the reaction CH2C* → CH2* + C* on Al/Sc-terminated Al3Sc(111) / RPBE//rev-vdW-DF2 (remark: not checked against measurements; an adsorbed atom has sunk below the surface) / ΔE_r (each adsorbed species calculated separately) -0.26 eV
the gas-phase reaction HfCl3(NH2) → HfCl2(NH2) + Cl / ωB97M-V//PBE0-D3(BJ) (remark: not checked against measurements) / enthalpy of bond dissociation at 298 K 508.6 kJ/mol / reaction free energy at 298 K and 1 bar 472 kJ/mol / reaction free energy at 500 K and 1 bar 446 kJ/mol / reaction free energy at 700 K and 1 bar 420 kJ/mol
CsCl-type MgPd (space group Pm-3m), r2SCAN structure / r2SCAN+SOC + Boltzmann transport with a constant mean free path (remark: not checked against measurements; the lattice has imaginary phonons at 295 K in one or more functionals) / three-axis-averaged transverse orbital Δρ/ρ(0) at Bℓ = 100 T nm (ℓ the mean free path) 1.6 % / three-axis-averaged transverse orbital Δρ/ρ(0) at Bℓ = 1000 T nm (ℓ the mean free path) 30 % / three-axis-averaged longitudinal orbital magnetoresistance at Bλ = 100 T·nm 0.18 % / three-axis-averaged longitudinal orbital magnetoresistance at Bλ = 1000 T·nm 2.2 %
β-Si3N4(0001) with 6.0 NH2 and 6.0 NH per nm², etch step (*N)2(*NH)SiCl + HF(g) → (*N)2SiClF···*NH2 (HF adding across the Si-N back bond (to *NH)), 1.50 nm² cell / HSE06-D3(BJ)//r2SCAN+rVV10 with a CCSD(T) cluster correction (remark: r2SCAN+rVV10 missed its lab check on barriers) / E_a (from the adsorbed state) 1.76 eV / E_TS (relative to separated reactants) 1.07 eV / ΔE‡_rev 0.69 eV
Si-H cleavage reaction between F⁻(aq) and the SiH₂(GeH₃)-H cluster model of SiGe, associative attack at 1 molar etchant, with 3 more water molecules included explicitly / DLPNO-CCSD(T)/CBS//B3LYP-D4 plus ωB97M-V/SMD solvation (remark: this method missed its lab check) / Gibbs free energy of the reactant complex relative to the separated reactants at 25 °C 36.3 kJ/mol / ΔG_TS1 relative to the sum of the isolated reactants (Si–F bond making, T = 25 °C) 59.0 kJ/mol / free energy of the adduct intermediate relative to the isolated reactants at 25 °C 47.5 kJ/mol / relative Gibbs energy of TS2 (Si-H cleavage and H transfer, 25 °C, separated reactants = 0) 124.5 kJ/mol / relative Gibbs energy of the post-reaction complex (25 °C, separated reactants as zero) -23.1 kJ/mol
gas-phase reaction Ta(NEt)Me3 → Ta(NEt)Me2 + Me / a collision-limit estimate on r2SCAN-D4//PBE0-D3(BJ) (remark: not checked against measurements) / log₁₀ of the upper-bound high-pressure-limit rate coefficient in s⁻¹ at 200 °C -17.4 / log₁₀ of the upper-bound high-pressure-limit rate coefficient in s⁻¹ at 300 °C -11.2 / log₁₀ of the upper-bound high-pressure-limit rate coefficient in s⁻¹ at 400 °C -6.9
ZnO, Ir at the Zn position (Ir_Zn) / DFT (r2SCAN) (remark: the spin is unsure) / μ_Ir in the PAW sphere at defect charge state q = 0 1.92 μB
gas-phase reaction VO(OtBu)3 → VO(OH)(OtBu)2 + Me2C=CH2 / r2SCAN-D4//PBE0-D3(BJ) (remark: not checked against measurements) / molar enthalpy of reaction, Δ_rH_m, at 298 K 80.9 kJ/mol
a-HfO₂ on a-Al₂O₃, Hf atom (bonded to 7 O at 1.97 to 2.50 Å; 3.4 Å from the defect's centre; 1.0 Å into the amorphous HfO2 from the interface) at interstitial H (charge +1; 1.9 Å into the amorphous Al2O3 from the interface) in a stack / PBEsol ΔSCF on HSE06 geometries (remark: atoms' shifts narrowly missed their lab check; one small model of the interface; the frozen core made Hf's shifts 21% too large in test molecules) / E_B(Hf 4f, with defect) − E_B(Hf 4f, same atom without defect) 0.19 eV / initial-state component of the Hf 4f CLS vs. the same atom in the defect-free cell 0.18 eV / final-state contribution to the Hf 4f core-level shift relative to the same atom without the defect 0.01 eV
the gas-phase dissociative electron attachment e⁻ + LaCl3(OH2) → LaCl2(OH2)⁻ + Cl / B2GP-PLYP-D3(BJ)//ωB97X-D3(BJ) (remark: not checked against measurements) / thermodynamic threshold energy at 0 K 4.52 eV
perfect crystal of fcc Ir, pulled normal to (111) at 0 K with the lateral lattice held and no shear, in its smallest cell, which allows no slip / DFT (r2SCAN) (remark: not checked against measurements) / σ_ideal (peak normal tensile stress) 53.6 GPa
non-crystalline In–Ga–Zn oxide with [In]:[Ga]:[Zn] = 4:2:3, In atom (bonded to 5 O at 2.08 to 2.20 Å), defect-free, melt-quenched sample 1 / HSE06 on r2SCAN geometries (remark: such values missed their lab check, which had only other elements; a learned potential made the glass) / ¹¹⁵In quadrupolar coupling constant C_Q 121 MHz
gaseous AlH(NEtMe), name: (ethylmethylamido)hydridoaluminium / binary-encounter-Bethe (BEB) theory on Hartree-Fock orbitals with an ωB97M-V threshold (remark: not checked against measurements) / rate coefficient for ionization by electron impact (Maxwell–Boltzmann distribution, k_BT_e = 2 eV) 8.8e-16 m³/s / rate coefficient for ionization by electron impact (Maxwell–Boltzmann distribution, k_BT_e = 3 eV) 4.8e-15 m³/s / rate coefficient for ionization by electron impact (Maxwell–Boltzmann distribution, k_BT_e = 5 eV) 2.4e-14 m³/s / rate coefficient for ionization by electron impact (Maxwell–Boltzmann distribution, k_BT_e = 10 eV) 1.1e-13 m³/s
isolated Co adatom on Co(0001) with in-surface Si at a concentration of 1/4 ML / RPBE (remark: the added element's arrangement is assumed) / shortest distance to an Co atom at the transition state of the lowest-barrier hop 2.22 Å / height h at the TS of the most favorable hop, above the top atom of the clean surface 1.69 Å / net Bader charge at the saddle point of the lowest-energy hopping path 0.09 e / adatom spin moment magnitude (Hirshfeld) at the lowest-barrier hopping saddle point 2.14 μB
V_O in amorphous In-Ga-Zn-O (In:Ga:Zn = 1:1:4 at. ratio), E_F at CBM, ½O₂ as reference state, 156-atom structure no. 4 / HISS (remark: a learned potential made the glass; not checked against measurements; corrected for the glass's own relaxation) / defect formation energy at the lowest-energy site, q = +2 3.15 eV / defect formation energy at the lowest-energy site, q = 0 2.61 eV
bare Cu(111), reaction RuO4 → RuO3* + O* at a full inhibitor layer of 1,2,4-triazole (bound by triazole → C2H2N3* + ½ H2; 5.4 per nm²), less one molecule per cell,, 1.48 nm² cell / r2SCAN+rVV10 (remark: an unconfirmed saddle; the inhibitors move aside, over an unknown barrier) / Bader charge on the reacting Ru atom in the transition state 1.55 e / Bader charge on the reacting O atom in the transition state -1.02 e
[AuCl₂(H₂O)₂]⁺ + Cl⁻ ⇌ [AuCl₃(H₂O)] + H₂O in water / r2SCAN-D4/SMD//B3LYP-D4 with no outer waters (remark: the same calculation in ωB97M-V/SMD missed its lab check; the method's mean absolute error on like measurements is 8.8 log units) / base-10 logarithm of the binding constant K at 25 °C 20.0
elementary step HCHO* + * → HCO* + H* on Rh(211) / optB88-vdW//rev-vdW-DF2 (remark: the same calculation in rev-vdW-DF2 missed its lab check) / energy barrier for the surface reaction from the adsorbed initial state 0.24 eV / transition-state energy relative to the gas-phase reactant -1.18 eV
BN (space group F-43m), Mg on B's site, charge +1, 2 unpaired electrons, no free-carrier scattering, 1e20 defects/cm³ / HSE06 (partly with r2SCAN force constants) + T-matrix and Boltzmann transport (remark: the same calculation in r2SCAN missed its lab check on dopants that give free carriers; leaves out scattering by the defect's spin or reorientation; rough, as its spin state depends on the k-points) / average phonon-defect scattering rate at 3 THz due to the mass difference only 0.026 ns⁻¹ / average phonon-defect scattering rate at 4 THz due to the mass difference only 0.087 ns⁻¹ / average phonon-defect scattering rate at 6 THz due to the mass difference only 0.53 ns⁻¹ / average phonon-defect scattering rate at 8 THz due to the mass difference only 2.2 ns⁻¹ / average phonon-defect scattering rate at 12 THz due to the mass difference only 29 ns⁻¹ / average phonon-defect scattering rate at 16 THz due to the mass difference only 69 ns⁻¹
vapor-phase oxidative addition reaction between Rh(acac)(CO) and NH₃ yielding RhH(acac)(NH₂)(CO), acac: acetylacetonate / ωB97M-V//ωB97X-D3(BJ) (remark: this method missed its lab check on transition metals' reaction enthalpies; a species has a lower, rearranged form) / H(products) − H(reactants) at 298 K -28.4 kJ/mol / molar Gibbs energy change on reaction at 100 °C and a pressure of 1 bar 28.0 kJ/mol / molar Gibbs energy change on reaction at 200 °C and a pressure of 1 bar 43.1 kJ/mol / molar Gibbs energy change on reaction at 300 °C and a pressure of 1 bar 58.0 kJ/mol / molar Gibbs energy change on reaction at 400 °C and a pressure of 1 bar 72.7 kJ/mol
the aqueous cleavage of the B-O bond of B(OH)2-OB(OH)2 (a cluster model of B2O3) by OH⁻, 3 further explicit waters, etchant at 1 mol/L, an alternative to the lowest path found, associative path / ωB97M-V/C-PCM//B3LYP-D4 (remark: this method missed its lab check) / ΔG‡(25 °C, largest rise from reactants or any earlier minimum) 54.0 kJ/mol
cubic BaAl₂ (space group Fd3̄m), r²SCAN geometry / hybrid DFT (HSE06) / areal ballistic conductance for transport normal to the (001) plane 0.497 ×10¹⁵ S/m² / areal ballistic conductance for transport normal to the (110) plane 0.504 ×10¹⁵ S/m² / areal ballistic conductance for transport normal to the (111) plane 0.505 ×10¹⁵ S/m²
bare W(110), HfCl4 adsorbed on a full inhibitor layer of trimethoxy(propyl)silane (bound by Si(nPr)(OMe)3 → SiC5H13O2* + CH2O* + ½ H2; 2.0 per nm²), 1.48 nm² cell, gas at 10 Pa / transition-state theory on optB88-vdW//r2SCAN+rVV10 (remark: not checked against measurements; with estimated vibrations) / log10 of the equilibrium fractional coverage by the intact molecule at 250 °C, ignoring reactions 0.0
the reaction Ta(CH3O)5(g) + 2 SiH3CH3(g) → TaSi2(s) + 5 CO(g) + 19/2 H2(g) + 2 CH4(g) / optB88-vdW//rev-vdW-DF2 (remark: this method missed its lab check, putting depositions too far uphill) / reaction energy (electronic) 9.81 eV / reaction free energy at 200 °C with each gas at 1 bar -0.04 eV / reaction free energy at 300 °C with each gas at 1 bar -1.71 eV / reaction free energy at 400 °C with each gas at 1 bar -3.39 eV
fragmentation pathway [GeBr₂I₂]⁺ → GeBrI₂ + [Br]⁺ (gas phase) / ωB97M-V//ωB97X-D3(BJ) (remark: not checked against measurements) / dissociation energy at 0 K 5.18 eV
NH₂O⁻-induced splitting of Si(OH)₂F-OSiH₃ (SiO₂ model cluster) at its Si–O bond under aqueous conditions, associative attack at 1 molar etchant, with 3 more water molecules included explicitly / ωB97M-V/SMD//B3LYP-D4 (remark: this method missed its lab check) / gas-phase electronic contribution to ΔG‡ at 25 °C 56.5 kJ/mol / solvation contribution to the Gibbs free energy of activation (implicit solvent, 25 °C) 2.5 kJ/mol / zero-point component ΔE_ZPE of the Gibbs activation energy at 25 °C -2.7 kJ/mol / thermal enthalpy part of the Gibbs energy barrier at 25 °C -4.0 kJ/mol / entropic contribution (−TΔS‡) to the Gibbs free energy of activation at 25 °C 10.5 kJ/mol
gas-phase reaction RuH2(PF3)4 → RuH(PF3)4 + H / a collision-limit estimate on ωB97M-V//PBE0-D3(BJ) (remark: not checked against measurements) / log₁₀ of the upper-bound high-pressure-limit rate coefficient in s⁻¹ at 200 °C -19.2 / log₁₀ of the upper-bound high-pressure-limit rate coefficient in s⁻¹ at 300 °C -13.0 / log₁₀ of the upper-bound high-pressure-limit rate coefficient in s⁻¹ at 400 °C -8.6
amorphous In-Ga-Zn oxide (In:Ga:Zn = 4:1:1), O atom (bonded to 3 In and 1 Zn; 2.58 Å from the defect) at interstitial H (charge -1; as H on metal; nearest metals In at 1.8 Å, Zn at 2.1 Å, In at 2.6 Å, Zn at 2.8 Å and In at 3.0 Å) / DFT (r2SCAN) (remark: such values missed their lab check; a learned potential made the glass; usually not the lowest form at this charge) / electric quadrupole coupling constant C_Q of the O-17 nucleus 2.29 MHz / quadrupole asymmetry parameter η 0.88
amorphous Ta₂O₅ with 4.7 OH/nm², tetrakis(dimethylamido)hafnium adsorbed on a full inhibitor layer of ethanol (bound by EtOH + OH* → C2H5O* + H2O; 4.7 per nm²), 1.27 nm² of surface per supercell / r2SCAN+rVV10 (remark: not checked against measurements; one patch of a glass that a learned potential made; the slab has a lower form) / molecular adsorption energy (negative if bound) -1.43 eV
the reaction CH2CH* → CH2C* + H* on Si-terminated PtSi(011) (axes b < a < c) / harmonic transition-state theory on rev-vdW-DF2 (remark: this method missed its lab check on barriers) / log10 of the forward rate constant in s⁻¹ at 200 °C -7.0 / log10 of the forward rate constant in s⁻¹ at 300 °C -3.4 / log10 of the forward rate constant in s⁻¹ at 400 °C -0.9
non-crystalline InGaZnO₄, In atom (bonded to 6 O at 2.08 to 2.44 Å), defect-free, melt-quenched sample 6 / DFT (r2SCAN) (remark: such values missed their lab check, which had only other elements; a learned potential made the glass) / ¹¹⁵In quadrupolar coupling constant C_Q 175 MHz / quadrupole asymmetry parameter η 0.32
an intermediate of the gas-phase ligand exchange Ni(CH2CHCH2)Cp + AlH(CH3)2 → NiHCp + Al(CH2CHCH2)(CH3)2, singlet, with both the old and the new bonds / ωB97X-D3(BJ) / r(Al–C) for the bond made in the reaction 2.02 Å / bond order (Mayer) of the Al–C bond formed on going from reactants to products 0.88